Formula & Space group & Case & Theory & Result & measured \\
\hline
rhombohedral Ba3AuSn33 & R3m, rhombohedral & - & r²SCAN & density 5.30 g/cm³; cohesive energy 3.30 eV/atom; states at Fermi level 0.25 per eV per atom & - \\
tetragonal hafnium trialuminide (HfAl3) & I4/mmm, tetragonal & - & r²SCAN & density 6.40 g/cm³; energy above competing phases 9 meV/atom; cohesive energy 4.71 eV/atom; states at Fermi level 0.26 per eV per atom & - \\
orthorhombic Mg2BeTeSe2 & Imm2, orthorhombic & - & r2SCAN+rVV10 & density 3.82 g/cm³; energy above competing phases 49 meV/atom; cohesive energy 3.67 eV/atom & - \\
YOF & C2/c & - & r²SCAN & density 5.09 g/cm³; energy above competing phases 35 meV/atom; cohesive energy 6.77 eV/atom & YOF (rhombohedral, R-3m): density 5.23 g/cm³ (powder, X-ray density, X-ray diffraction) \\
ZrTi3O8 & P-4m2 & no spin & r²SCAN & density 4.14 g/cm³; cohesive energy 6.94 eV/atom & - \\
monoclinic La5Sn2O12 & C2/m, monoclinic & - & r²SCAN & density 6.19 g/cm³; energy above competing phases 63 meV/atom; cohesive energy 6.19 eV/atom; states at Fermi level 0.51 per eV per atom & - \\
hexagonal ScGaS3 & P6_1, hexagonal & - & r²SCAN & density 2.94 g/cm³; energy above competing phases 73 meV/atom; cohesive energy 4.58 eV/atom & - \\
triclinic K3Na2LiP18 & P1, triclinic & - & r²SCAN & density 1.96 g/cm³; energy above competing phases 16 meV/atom; cohesive energy 3.19 eV/atom & - \\
orthorhombic Rb2AgGaAs2 & Ibam, orthorhombic & - & r2SCAN+rVV10 & density 5.15 g/cm³; energy above competing phases 45 meV/atom; cohesive energy 2.80 eV/atom & - \\
AlN & Fm-3m & - & r²SCAN & density 4.14 g/cm³; energy above competing phases 169 meV/atom; cohesive energy 5.65 eV/atom & AlN (P63mc): cohesive energy 5.76 eV per atom (heats of formation); AlN (wurtzite, P63mc): density 3.27 g/cm³ (ceramic) \\
Pb2SeS & R-3m & - & r2SCAN+rVV10 & density 7.91 g/cm³; energy above competing phases 4 meV/atom; cohesive energy 3.66 eV/atom & - \\
rhombohedral ThMo6Se8 & R-3, rhombohedral & - & r2SCAN+rVV10 & density 7.78 g/cm³; energy above competing phases -1 meV/atom; cohesive energy 5.13 eV/atom & - \\